First-principles data

PBEsol ΔSCF on r²SCAN+rVV10 geometries run on monoclinic HfO₂(001) hydroxylated to 7.6 bridged OH groups/nm², Hf atom (in C7H12HfNO; bonded to O, N and 5 C, and to 3 O of the surface) of the adsorbed product of the step O-Hf(C5H5)(NMe2)2* + H2O → O-Hf(C5H5)(NMe2)(OH)* + HNMe2 (earlier: HfCp(NMe2)3 binds at O-H and loses NMe2 as HNMe2), θ = 0.95 nm⁻² (remark: not checked against measurements; the product may have lower forms; less sure for a transition metal in a compound) finished: core-level shift (CLS) of Hf 4f7/2 referenced to Hf with 3 N and 5 C bonded neighbors in the isolated HfCp(NMe2)3 molecule = 1.02 eV